Computed values

With PBEsol, we obtain for the aluminum calcium sulfide Al$_2$CaS$_4$ in Fd$\bar{3}$m, No. 227 an electron band mass of 0.49 m0. With MACE-MPA-0 (machine-learned potential), we obtain for Ag$_2$AlBZrO$_6$ in R3m, No. 160 a ΔE$_f$ of -2.07 eV/atom. Calculations on HfGeO4 in Cmmm with PBE yield a calculated direct gap E$_g$,dir of 1.713 eV. Calculations on the tantalum niobium carbide TaNbC in P3m1, No. 156 (biaxially strained by +1.5% in the (0001) plane, cell otherwise fixed) with r²SCAN yield a density of electronic states g(E) within roughly 0.2 eV on either side of the Fermi level of 0.264 states/eV per atom. Calculations on GeSi3 in R3m with PBEsol yield an average volume per atom of 20.6 A^3/atom. With r²SCAN, we obtain for In2AlGaN3As in Cm a ⟨d$_{NN}$⟩ (N site, 4-fold coordination) of 2.085 Å. Calculations on the indium gallium arsenide In$_4$Ga$_3$As$_7$ in R3m, No. 160 (R3m configuration, 29% heteroatomic pairs) with PBE yield an a-axis lattice constant of 4.246 Å, a c lattice constant of 72.96 Å, a theoretical density of 5.216 g/cm^3 and an average nearest-neighbour interatomic distance of 2.564 Å. Calculations on Ta$_2$W$_2$Mo intermetallic in Fmm2, No. 42 (-2.4% [001] uniaxial strain, lateral dimensions fixed) with MACE-MPA-0 (machine-learned potential) yield a strain energy per atom of 13.21 meV/atom and a stress along the uniaxial loading direction (positive for tension) of -10.90 GPa. Calculations on Fe$_3$PtCo intermetallic in P4mm, No. 99 with MACE-MPA-0 (machine-learned potential) yield a G$_{Hill}$ of 82.03 GPa, a Hill Young's modulus E$_H$ of 216.3 GPa, a stiffness matrix element C11 of 286.9 GPa, a stiffness matrix element C12 of 124.3 GPa, a stiffness matrix element C13 of 178.1 GPa and a stiffness matrix element C33 of 254.5 GPa. Calculations on the iron nickel oxide Fe$_9$Ni$_3$O$_{16}$ in Pmm2, No. 25 with r²SCAN yield a net magnetic moment μ of 0.08 μ_B/atom. With r²SCAN+rVV10, we obtain for the potassium lithium oxide K$_3$LiO$_2$ in Pn$\bar{3}$m, No. 224 an electron band mass of 0.44 m0. With GW (G0W0 from PBEsol), we obtain for Mg$_4$STe$_3$ in P$\bar{4}$m2, No. 115 a calculated direct gap E$_g$,dir of 3.191 eV.